formula; case; method; remark; overall reaction energy per atom removed [eV]
glassy ZrF4; reaction Zr* + 4 F* + SiH4(g) → Zr vacancy + ZrHF3(g) + SiH3F(g) at a top Zr atom (originally bonded to 6 F), surface unit cell of 1.39 nm²; RPBE//r²SCAN+rVV10; "r2SCAN+rVV10 missed its lab check on which materials etch; one site of one small amorphous model"; 2.47